With HSE06, we obtain for a vacant O site with hydrogen introduced, located close to where amorphous Al₂O₃ meets the (001) face of bixbyite In₂O₃ (site in bixbyite In₂O₃, depth 7.3 Å, origin at interface 1) (remark: one site in one model; the passivant doesn't stay bonded at the defect; its depth differs with its charge; not checked against measurements) a binding energy (positive if bound) relative to interstitial H 7.3 Å into the bixbyite In2O3 (Fermi level at the VBM of bixbyite In2O3) of -0.03 eV and a binding energy (positive if bound) relative to interstitial H 7.3 Å into the bixbyite In2O3 (Fermi level at mid-gap of bixbyite In2O3) of -0.03 eV.